Simulation summary

Q: What does HSE06 ΔSCF on r2SCAN+rVV10 geometries give for a C atom (bonded to 3 H and C) of intact adsorbed EtOH on amorphous InGaZnO4 with 6.9 OH per nm² (coverage 0.86 per nm²) (remark: not checked against measurements; one small patch, and a learned potential made the glass; the surface is metastable, as it has a lower form)?
A: The core-level C 1s binding-energy shift (relative to C bonded to 3 H and C in gaseous EtOH) is -0.81 eV.

Task: estimate the r2SCAN ΔSCF on r2SCAN+rVV10 geometries result for a C atom (in C4H12N2Si; bonded to 3 H and N; one of 4 alike) of the adsorbed product of the step O-SiH(NMe2)2* + H → O-Si(NMe2)2* + H2 (earlier: SiH(NMe2)3 binds at O-H and loses NMe2 as HNMe2) on α-cristobalite SiO2(101) surface with 4.9 single silanol groups per nm² (coverage = 0.61/nm2) (remark: not checked against measurements; the product may have lower forms).
Answer: core-level C 1s binding-energy shift (relative to C bonded to 3 H and N in gaseous SiH(NMe2)3) 0.00 eV, initial-state part of the C 1s shift (relative to C bonded to 3 H and N in gaseous SiH(NMe2)3) 0.68 eV and final-state (screening) part of the C 1s shift (relative to C bonded to 3 H and N in gaseous SiH(NMe2)3) -0.68 eV